{"compound": "the aqueous conversion of [VOCl(OH)(H2O)2] (distorted trigonal bipyramidal, doublet) to [VOCl(OH)(H2O)3] (octahedral, doublet)", "system": "balanced by liquid water", "method": "r²SCAN-D4/SMD//B3LYP-D4 with no outer waters", "remark": "not checked against measurements", "standard Gibbs free energy change at 25 °C [kJ mol⁻¹]": 13.0}
{"compound": "aqueous conversion of [Cu(C2H3N3)(H2O)5]²⁺ (octahedral, doublet, ligand bound by 1 ring N, protonated at ring N) to [Cu(C2H3N3)(H2O)3]²⁺ (square planar, doublet, ligand bound by 1 ring N, protonated at ring N)", "system": "balanced by liquid water; ligand, in any protonation state: 1,2,4-triazole", "method": "r²SCAN-D4/SMD//B3LYP-D4 with no outer waters", "remark": "not checked against measurements", "standard Gibbs free energy change at 25 °C [kJ mol⁻¹]": 25.5}
{"compound": "the aqueous conversion of [NbO(C2H4NO2)(OH)2(H2O)] (distorted octahedral, singlet, ligand bound by 1 amine N and 1 carboxyl O) to [NbO(C2H4NO2)(OH)2] (square pyramidal, singlet, ligand bound by 1 amine N and 1 carboxyl O)", "system": "balanced by liquid water; ligand, in any protonation state: glycinate", "method": "PBE0-D3(BJ)/SMD//B3LYP-D4 with no outer waters", "remark": "not checked against measurements", "standard Gibbs free energy change at 25 °C [kJ mol⁻¹]": 5.1}
{"compound": "the aqueous conversion of [RuO3(OH)(H2O)]⁻ (trigonal bipyramidal, triplet) to [RuO2(OH)3]⁻ (trigonal bipyramidal, singlet)", "system": "balanced by liquid water", "method": "ωB97M-V/SMD//B3LYP-D4 with no outer waters", "remark": "not checked against measurements", "standard Gibbs free energy change at 25 °C [kJ mol⁻¹]": 10.5}
{"compound": "aqueous conversion of [Al(HSO3)(OH)(H2O)4]⁺ (octahedral, singlet, ligand bound by 1 O, protonated at O) to [Al(SO3)(H2O)5]⁺ (octahedral, singlet, ligand bound by 1 O)", "system": "balanced by liquid water; ligand, in any protonation state: sulfite", "method": "ωB97M-V/SMD//B3LYP-D4 with no outer waters", "remark": "not checked against measurements", "standard Gibbs free energy change at 25 °C [kJ mol⁻¹]": 0.8}
{"compound": "aqueous conversion of [TiO(C2H3O2)(OH)2(H2O)2]⁻ (distorted octahedral, singlet, ligand bound by 1 carboxyl O) to [TiO(C2H3O2)(OH)2]⁻ (tetrahedral, singlet, ligand bound by 1 carboxyl O)", "system": "balanced by liquid water; ligand, in any protonation state: acetate", "method": "ωB97M-V/SMD//B3LYP-D4 with no outer waters", "remark": "not checked against measurements", "standard Gibbs free energy change at 25 °C [kJ mol⁻¹]": -10.0}
{"compound": "aqueous conversion of [Ti(H3SiO4)(OH)2(H2O)3]⁺ (distorted octahedral, singlet, ligand bound by 1 O, protonated at O ×3) to [Ti(H3SiO4)(OH)2(H2O)2]⁺ (trigonal bipyramidal, singlet, ligand bound by 1 O, protonated at O ×3)", "system": "balanced by liquid water; ligand, in any protonation state: silicate", "method": "PBE0-D3(BJ)/SMD//B3LYP-D4 with no outer waters", "remark": "not checked against measurements", "standard Gibbs free energy change at 25 °C [kJ mol⁻¹]": 16.0}
{"compound": "the aqueous conversion of [As(C2O4)(OH)] (trigonal pyramidal, singlet, ligand bound by 2 carboxyl O) to [As(C2O4)(OH)(H2O)] (seesaw, singlet, ligand bound by 2 carboxyl O)", "system": "balanced by liquid water; ligand, in any protonation state: oxalate", "method": "r²SCAN-D4/SMD//B3LYP-D4 with no outer waters", "remark": "not checked against measurements", "standard Gibbs free energy change at 25 °C [kJ mol⁻¹]": 6.8}
{"compound": "aqueous conversion of [Mn(C2H3N3)(H2O)5]²⁺ (octahedral, sextet, ligand bound by 1 ring N, protonated at ring N) to [Mn(C2H3N3)(H2O)4]²⁺ (trigonal bipyramidal, sextet, ligand bound by 1 ring N, protonated at ring N)", "system": "balanced by liquid water; ligand, in any protonation state: 1,2,4-triazole", "method": "ωB97M-V/SMD//B3LYP-D4 with no outer waters", "remark": "not checked against measurements", "standard Gibbs free energy change at 25 °C [kJ mol⁻¹]": 17.1}
{"compound": "the aqueous conversion of [Zn(HO2)2(H2O)3] (trigonal bipyramidal, singlet, ligand bound by 2 O, protonated at O ×2) to [Zn(HO2)2(H2O)2] (tetrahedral, singlet, ligand bound by 2 O, protonated at O ×2)", "system": "balanced by liquid water; ligand, in any protonation state: peroxide", "method": "r²SCAN-D4/SMD//B3LYP-D4 with no outer waters", "remark": "not checked against measurements", "standard Gibbs free energy change at 25 °C [kJ mol⁻¹]": 5.2}
{"compound": "aqueous conversion of [In(C6H6O7)(H2O)4]⁺ (pentagonal bipyramidal, singlet, ligand bound by 1 alcohol OH and 2 carboxyl O, protonated at carboxyl O and coordinated alcohol O) to [In(C6H6O7)(H2O)6]⁺ (pentagonal bipyramidal, singlet, ligand bound by 1 carboxyl O, protonated at alcohol O and carboxyl O)", "system": "balanced by liquid water; ligand, in any protonation state: citrate", "method": "LC-ωPBE-D3(BJ)/SMD//B3LYP-D4 with no outer waters", "remark": "not checked against measurements", "standard Gibbs free energy change at 25 °C [kJ mol⁻¹]": 28.2}
{"compound": "aqueous conversion of [HfCl2(OH)2(H2O)2] (distorted octahedral, singlet) to [HfCl2(OH)2(H2O)3] (capped octahedral, singlet)", "system": "water in the balanced reaction taken as liquid", "method": "PBE0-D3(BJ)/SMD//B3LYP-D4 with no outer waters", "remark": "not checked against measurements", "standard Gibbs free energy change at 25 °C [kJ mol⁻¹]": 32.0}
{"compound": "aqueous conversion of [Cd(C2H4O7P2)(H2O)4]²⁻ (distorted octahedral, singlet, ligand bound by 2 phosphoryl O, protonated at alcohol O) to [Cd(C2H4O7P2)(H2O)3]²⁻ (trigonal bipyramidal, singlet, ligand bound by 2 phosphoryl O, protonated at alcohol O)", "system": "balanced by liquid water; ligand, in any protonation state: 1-hydroxyethane-1,1-diphosphonate", "method": "r²SCAN-D4/SMD//B3LYP-D4 with no outer waters", "remark": "not checked against measurements", "standard Gibbs free energy change at 25 °C [kJ mol⁻¹]": 5.6}
{"compound": "aqueous conversion of [B(HPO4)(OH)2]⁻ (trigonal planar, singlet, ligand bound by 1 phosphoryl O, protonated at phosphoryl O) to [B(H2PO4)(OH)3]⁻ (tetrahedral, singlet, ligand bound by 1 phosphoryl O, protonated at phosphoryl O ×2)", "system": "balanced by liquid water; ligand, in any protonation state: phosphate", "method": "LC-ωPBE-D3(BJ)/SMD//B3LYP-D4 with no outer waters", "remark": "not checked against measurements", "standard Gibbs free energy change at 25 °C [kJ mol⁻¹]": 18.5}
{"compound": "aqueous conversion of [VO2(C2H4NO2)(H2O)] (distorted trigonal bipyramidal, singlet, ligand bound by 1 amine N and 1 carboxyl O) to [VO2(C2H4NO2)(H2O)2] (octahedral, singlet, ligand bound by 1 amine N and 1 carboxyl O)", "system": "balanced by liquid water; ligand, in any protonation state: glycinate", "method": "LC-ωPBE-D3(BJ)/SMD//B3LYP-D4 with no outer waters", "remark": "not checked against measurements", "standard Gibbs free energy change at 25 °C [kJ mol⁻¹]": 18.0}
{"compound": "the aqueous conversion of [AgCl(H2O)3] (tetrahedral, singlet) to [AgCl(H2O)2] (T-shaped, singlet)", "system": "balanced by liquid water", "method": "ωB97M-V/SMD//B3LYP-D4 with 12 explicit outer waters and a learned potential's vibrations", "remark": "not checked against measurements; unsure by about 10 kJ/mol", "standard Gibbs free energy change at 25 °C [kJ mol⁻¹]": 20.0}